formula, system, theory, remark, result
"freestanding HfO2 membrane with (111) faces and 5 cation layers, derived from the polar oIII polymorph (Pca2_1)", "bulk P along [001], 2 surface oxygen per face per 45 Å² cell replaced, each by 2 fluorine atoms", LDA on r²SCAN+rVV10 geometries, not checked against measurements; includes the effect of the field from its faces' net charge, "area-normalized excess energy ΔE/2A (average of both faces, relative to the crystal and free HF and H2O at 0 K) 0.096 J/m²"
vacuum-separated ZrO2 (111) slab containing 5 cation planes and constructed from the cubic structure (space group Fm-3m), H2O coverage of 2 per 45 Å² on each side, r²SCAN on r²SCAN+rVV10 geometries, "not checked against measurements; the film left that phase as it relaxed, and what it became depends on the search", "surface excess energy per unit area relative to the parent crystal and gaseous H2O at 0 K, averaged over both sides -0.086 J/m²; formation energy relative to monoclinic P21/c bulk and gas-phase H2O at 0 K 143.7 meV per cation"